First-principles data

Nb$_2$GeSTe (P3m1, trigonal) / r²SCAN+D3(BJ) / ΔE$_f$: -0.6 eV/atom